Simulation summary

Task: estimate the r²SCAN result for HfTa3C4 [Cmmm].
Answer: D(E) averaged from about 0.2 eV below to about 0.2 eV above E_F 0.286 states/eV per atom

Q: What does HSE give for SrNiZn2 [R3m]?
A: The D(E) averaged from about 0.2 eV below to about 0.2 eV above E_F is 0.432 states/eV per atom and the average v_F is 7.035 10⁵ m/s.

Q: What does r2SCAN+SOC give for V2Si [I4/mcm]?
A: The D(E) averaged from about 0.2 eV below to about 0.2 eV above E_F is 1.016 states/eV per atom.

Q: What does HSE give for Sn2Ge3C [Cm]?
A: The D(E) averaged from about 0.2 eV below to about 0.2 eV above E_F is 0.017 states/eV per atom.

Q: What does GGA-PBEsol give for TaMoRuPt [Pmmm]?
A: The D(E) averaged from about 0.2 eV below to about 0.2 eV above E_F is 0.729 states/eV per atom, the average v_F is 5.713 10⁵ m/s, the G_Hill is 137.7 GPa, the Hill-averaged Young's modulus is 356.7 GPa, the ħω_p (directional average) is 7.060 eV and the product of resistivity and electron mean free path, averaged over directions is 6.511 10⁻¹⁶ Ω m².

Task: estimate the HSE result for Sr3CuAg2As3 [R32] (-1% biaxial strain in the (10-10) plane).
Answer: D(E) averaged from about 0.2 eV below to about 0.2 eV above E_F 0.052 states/eV per atom, E_strained − E_unstrained 1.711 meV atom⁻¹ and average in-plane stress (σ_xx + σ_yy)/2 (tensile > 0) -1.150 GPa

Task: estimate the WC result for ScRuGe [P-62m].
Answer: D(E) averaged from about 0.2 eV below to about 0.2 eV above E_F 0.336 states/eV per atom

Task: estimate the HSE result for CaRu2Ga3 [P6/mmm].
Answer: D(E) averaged from about 0.2 eV below to about 0.2 eV above E_F 0.458 states/eV per atom

Q: What does r²SCAN give for MgIn2P2 [P63/mmc]?
A: The D(E) averaged from about 0.2 eV below to about 0.2 eV above E_F is 0.035 states/eV per atom.

Task: estimate the GGA-PBEsol result for Zn5SSe2Te2 [I4mm].
Answer: D(E) averaged from about 0.2 eV below to about 0.2 eV above E_F 0.165 states/eV per atom

Q: What does SCAN+rVV10 give for Hf2TiCN [R3m]?
A: The D(E) averaged from about 0.2 eV below to about 0.2 eV above E_F is 0.625 states/eV per atom.

Q: What does HSE give for VAu3 [Pm-3m]?
A: The D(E) averaged from about 0.2 eV below to about 0.2 eV above E_F is 0.353 states/eV per atom, the spin polarization ratio near the Fermi energy is 7.32 %, the G_Hill is 33.63 GPa, the Hill-averaged Young's modulus is 92.86 GPa, the C11 is 163.4 GPa and the C12 is 112.5 GPa.

Task: estimate the WC result for Zr3NbAl2C2 [P3m1].
Answer: D(E) averaged from about 0.2 eV below to about 0.2 eV above E_F 0.382 states/eV per atom

Q: What does HSE give for Ti2Si [I4/mcm]?
A: The D(E) averaged from about 0.2 eV below to about 0.2 eV above E_F is 0.303 states/eV per atom.

Q: What does GGA-PBEsol give for Au2In3Sb [P-4m2]?
A: The D(E) averaged from about 0.2 eV below to about 0.2 eV above E_F is 0.400 states/eV per atom, the ħω_p (directional average) is 5.710 eV, the intraband plasma frequency ω_p (E ∥ ab) is 5.914 eV, the unscreened plasma frequency along c is 5.276 eV, the product of resistivity and electron mean free path, averaged over directions is 13.55 10⁻¹⁶ Ω m² and the resistivity–mean free path product in the basal plane is 12.58 10⁻¹⁶ Ω m².

Q: What does WC give for Pt2CuAu [I4/mmm]?
A: The D(E) averaged from about 0.2 eV below to about 0.2 eV above E_F is 0.900 states/eV per atom and the average v_F is 3.737 10⁵ m/s.

Task: estimate the HSE result for Ti2Pt3Ga [P4/mmm] (remark: doubtful).
Answer: D(E) averaged from about 0.2 eV below to about 0.2 eV above E_F 0.668 states/eV per atom

Q: What does GGA-PBEsol give for Ga5N2PAs2 [R3m] (on the lattice of Al5N2PAs2)?
A: The D(E) averaged from about 0.2 eV below to about 0.2 eV above E_F is 0.085 states/eV per atom.

Q: What does r²SCAN give for antiperovskite Sc3InN [Pm-3m] (-3.6% uniaxial strain along [110], other dimensions held)?
A: The D(E) averaged from about 0.2 eV below to about 0.2 eV above E_F is 0.453 states/eV per atom, the E_strained − E_unstrained is 17.98 meV atom⁻¹ and the longitudinal stress in uniaxial tension (+) or compression (−) is -9.480 GPa.

Q: What does GGA-PBEsol give for SrHfPt [P4/nmm]?
A: The D(E) averaged from about 0.2 eV below to about 0.2 eV above E_F is 0.866 states/eV per atom, the G_Hill is 26.25 GPa, the Hill-averaged Young's modulus is 68.84 GPa, the C11 is 124.7 GPa, the C12 is 42.62 GPa and the C13 is 41.76 GPa.

Task: estimate the rev-vdW-DF2 result for LaRh2B2O [I4/mmm] (+3% shear strain between [110] and [001]).
Answer: D(E) averaged from about 0.2 eV below to about 0.2 eV above E_F 0.346 states/eV per atom, E_strained − E_unstrained 3.341 meV atom⁻¹ and shear stress τ 2.769 GPa

Q: What does HSE give for CaZn2Cu4 [I4/mmm]?
A: The D(E) averaged from about 0.2 eV below to about 0.2 eV above E_F is 0.249 states/eV per atom.

Task: estimate the GGA-PBEsol result for MgAu2ZnGa [P3m1].
Answer: D(E) averaged from about 0.2 eV below to about 0.2 eV above E_F 0.245 states/eV per atom

Task: estimate the GAM result for HgGa4P4Te [R3m].
Answer: D(E) averaged from about 0.2 eV below to about 0.2 eV above E_F 0.071 states/eV per atom

Task: estimate the GGA-PBEsol result for Ti3NiPd2Ge3 [Amm2].
Answer: D(E) averaged from about 0.2 eV below to about 0.2 eV above E_F 0.557 states/eV per atom

Task: estimate the DFT-LDA result for RuPtNiSi3 [R3m].
Answer: D(E) averaged from about 0.2 eV below to about 0.2 eV above E_F 0.611 states/eV per atom

Task: estimate the WC result for MoRh [P21/m] (on the lattice of TaRh).
Answer: D(E) averaged from about 0.2 eV below to about 0.2 eV above E_F 0.918 states/eV per atom and average v_F 4.161 10⁵ m/s

Task: estimate the r2SCAN-L result for MoP2 [Cmc21] (-1% uniaxial strain along [100]).
Answer: D(E) averaged from about 0.2 eV below to about 0.2 eV above E_F 0.172 states/eV per atom, E_strained − E_unstrained 1.358 meV atom⁻¹ and longitudinal stress in uniaxial tension (+) or compression (−) -2.727 GPa

Q: What does DFT-LDA give for TaTiMoS6 [P3m1]?
A: The D(E) averaged from about 0.2 eV below to about 0.2 eV above E_F is 0.413 states/eV per atom.

Q: What does SCAN give for Cu2As [Fm-3m]?
A: The D(E) averaged from about 0.2 eV below to about 0.2 eV above E_F is 0.369 states/eV per atom and the average v_F is 8.451 10⁵ m/s.

Task: estimate the r²SCAN result for ordered In0.5Al0.5Sn [P4/mmm].
Answer: D(E) averaged from about 0.2 eV below to about 0.2 eV above E_F 0.421 states/eV per atom, average v_F 11.92 10⁵ m/s, ħω_p (directional average) 9.611 eV, intraband plasma frequency ω_p (E ∥ ab) 10.39 eV, unscreened plasma frequency along c 7.819 eV and product of resistivity and electron mean free path, averaged over directions 7.769 10⁻¹⁶ Ω m²

Task: estimate the AM05 result for Ta2ZnC [R3m].
Answer: D(E) averaged from about 0.2 eV below to about 0.2 eV above E_F 0.366 states/eV per atom and average v_F 3.047 10⁵ m/s